First-principles data

Ti₃Cr₂C₂N₃ (R3̄m), neutral Va_{N} (next to 3 Cr and 3 Ti), supercell of 40 atoms / PBEsol+DMFT / largest lasting moment of a d shell in the paramagnet: 2.060 μB / largest instantaneous moment of a d shell: 2.616 μB
Ta-Ru-Pt compound Ta₂RuPt (I4/mmm) / r2SCAN / density of states within about 0.4 eV of the Fermi level: 0.693 states/eV per atom
Cr6AlP (Pm-3), neutral Al vacancy, 32-atom cell / LDA / density of states within about 0.4 eV of the Fermi level: 0.705 states/eV per atom
Ca₂Ir₂GeSi (P4mm) / r2SCAN+rVV10 / density of states within about 0.4 eV of the Fermi level: 0.445 states/eV per atom